We ran r2SCAN+rVV10 shifted to the HSE06 gap on K₆CoSe₄ (space group P6₃mc) and found that its refractive index at 589 nm (E ⊥ c) is 2.05 and its refractive index at 589 nm for light polarized along c is 2.03.

We ran r2SCAN on RbNaCa2Nb4O13 (space group P4/mmm) and found that its shortest Nb–O bond length is 1.77 angstrom, its shortest Ca–O bond length is 2.52 angstrom, its shortest Na–O bond length is 2.77 angstrom and its shortest Rb–O bond length is 3.16 angstrom.

We ran r2SCAN+rVV10 on K₃Pm₂TbS₆ (space group C2/m) and found that its average QTAIM charge of K is 0.80 e, its average QTAIM charge of Pm is 1.95 e, its average QTAIM charge of Tb is 1.96 e and its average QTAIM charge of S is -1.38 e.

We ran r2SCAN on La3Ag2In2 (space group C2/m) and found that its volume-normalised absorption cross-section of a small spherical particle in water over 400–700 nm is 27 μm²/μm³ and its volume-normalised absorption cross-section of a small spherical particle in water over 700–1350 nm is 5.9 μm²/μm³.

When Pt₅Cu₂Au (space group Pbam) is calculated with r2SCAN, the 5d orbital population per Pt atom (occupied states) is 9.0, the occupied Pt 5d band center relative to the Fermi level is -3.23 eV, the 3d orbital population per Cu atom (occupied states) is 9.8, the occupied Cu 3d band center relative to the Fermi level is -2.28 eV, the 5d orbital population per Au atom (occupied states) is 9.6 and the occupied Au 5d band center relative to the Fermi level is -4.72 eV.

When Ti₂Pd₂InSb (space group I-42d) is calculated with r2SCAN shifted to the HSE06 gap, the calculated absorption onset energy minus bandgap is 0.25 eV, the E_onset (direct absorption, α = 10/μm) is 1.36 eV, the coefficient of direct absorption for 589 nm light is 66 per μm and the ideal PCE at 0.5 μm absorber thickness (direct transitions only) is 20.2 %.

When GdZrSb (space group I4/mmm) is calculated with r2SCAN+rVV10, the real part of the relative permittivity at 633 nm is 2.4 and the imaginary part of the dielectric function at 633 nm is 13.

We ran r2SCAN on WPt12Cu3 (space group P4/mmm) and found that its V/N is 14.6 Å^3/atom.